DFT results

At the r2SCAN ΔSCF on r2SCAN+rVV10 geometries level, an O atom (in ClMoO2; bonded to Mo, and to Y of the surface) of reacted MoO2Cl2 (split into ClMoO2 (on O and Y) and Cl (on Y)) on hydroxyl-terminated bixbyite Y2O3(111) with 3.1 bridging OH groups per square nanometer (adsorption density 0.52 nm⁻²) (remark: not checked against measurements; other products may be lower) shows a core-level O 1s binding-energy shift (relative to O bonded to Mo in gaseous MoO2Cl2) of -4.28 eV, an initial-state part of the O 1s shift (relative to O bonded to Mo in gaseous MoO2Cl2) of -2.82 eV and a final-state (screening) part of the O 1s shift (relative to O bonded to Mo in gaseous MoO2Cl2) of -1.46 eV. At the r2SCAN+rVV10 on rescaled r2SCAN geometries level, He trapped at a vacancy of Si in Ni3Si (Pm-3m) (He next to 12 Ni, including the vacancy's formation, He taken from He gas, removed Si referred to the pure element) (remark: not checked against measurements) shows a solution energy (without zero-point energy) of 5.47 eV and a solution energy (with zero-point energy from r2SCAN) of 5.55 eV.